| compound | symmetry | functional | theoretical band gap [eV] |
|---|---|---|---|
| Pt₆Ag₃Ni₂Co | Pm | HSE06 hybrid DFT | 0.0 |